formula  space group  case  functional  result
CsZnAs  #64  -  an independent-particle absorption spectrum (r2SCAN+rVV10, shifted to HSE06's gap)  birefringence at 589 nm 1.534; refractive index at 589 nm 3.42; computed height of the onset of absorption above the band gap 0.10 eV
GeCN2  #13  -  an independent-particle absorption spectrum (r2SCAN, shifted to HSE06's gap)  birefringence at 589 nm 0.962; refractive index at 589 nm 2.22; computed height of the onset of absorption above the band gap 0.36 eV
CsGeBr2Cl  Cmcm  -  an independent-particle absorption spectrum (r2SCAN+rVV10, shifted to HSE06's gap)  birefringence at 589 nm 0.135; refractive index at 589 nm 2.23; computed height of the onset of absorption above the band gap 0.19 eV
Cs2BeGeSe4  #70  -  an independent-particle absorption spectrum (r2SCAN+rVV10, shifted to HSE06's gap)  birefringence at 589 nm 0.169; refractive index at 589 nm 2.18; computed height of the onset of absorption above the band gap 0.32 eV
BeIn2F4  #62  -  an independent-particle absorption spectrum (r2SCAN, shifted to HSE06's gap)  birefringence at 589 nm 0.229; refractive index at 589 nm 2.08; computed height of the onset of absorption above the band gap 0.32 eV
AgMoO2(AsO4)  #19  -  an independent-particle absorption spectrum (r2SCAN, shifted to HSE06's gap)  birefringence at 589 nm 0.129; refractive index at 589 nm 2.18; computed height of the onset of absorption above the band gap 0.06 eV
Na4ZnPCl3  #164  -  an independent-particle absorption spectrum (r2SCAN+rVV10, shifted to HSE06's gap)  birefringence at 589 nm 0.362; refractive index at 589 nm 2.15; computed height of the onset of absorption above the band gap 0.07 eV
K2SeF6  P-3m1  -  an independent-particle absorption spectrum (r2SCAN, shifted to HSE06's gap)  birefringence at 589 nm 0.026; refractive index at 589 nm 1.66; computed height of the onset of absorption above the band gap 0.48 eV
Cs2HfF6  P-3m1  gap: own, wavelength: 589, thickness: 500  DFT (r2SCAN)  birefringence at 589 nm 0.019; Abbe number 70.5
Ba2ThS6  #137  -  an independent-particle absorption spectrum (r2SCAN+rVV10, shifted to HSE06's gap)  birefringence at 589 nm 0.122; refractive index at 589 nm 2.44; computed height of the onset of absorption above the band gap 0.37 eV
Li4Mg2ON2  #160  -  an independent-particle absorption spectrum (r2SCAN+rVV10, shifted to HSE06's gap)  birefringence at 589 nm 0.082; refractive index at 589 nm 2.08; computed height of the onset of absorption above the band gap 0.12 eV
Ga3Nb3Si2O13  #189  -  an independent-particle absorption spectrum (r2SCAN, shifted to HSE06's gap)  birefringence at 589 nm 0.215; refractive index at 589 nm 2.44; computed height of the onset of absorption above the band gap 0.57 eV
Hg3Ge2O5  #5  -  an independent-particle absorption spectrum (r2SCAN, shifted to HSE06's gap)  birefringence at 589 nm 1.562; refractive index at 589 nm 2.89; computed height of the onset of absorption above the band gap 0.83 eV
Hg3TiMoO2F8  #4  -  an independent-particle absorption spectrum (r2SCAN, shifted to HSE06's gap)  birefringence at 589 nm 0.599; refractive index at 589 nm 2.13; computed height of the onset of absorption above the band gap 0.05 eV
Ca2PCl  #166  -  an independent-particle absorption spectrum (r2SCAN+rVV10, shifted to HSE06's gap)  birefringence at 589 nm 0.128; refractive index at 589 nm 2.50; computed height of the onset of absorption above the band gap 0.33 eV
Cu2ZrBr6  #147  -  an independent-particle absorption spectrum (r2SCAN+rVV10, shifted to HSE06's gap)  birefringence at 589 nm 0.339; refractive index at 589 nm 2.43; computed height of the onset of absorption above the band gap 0.22 eV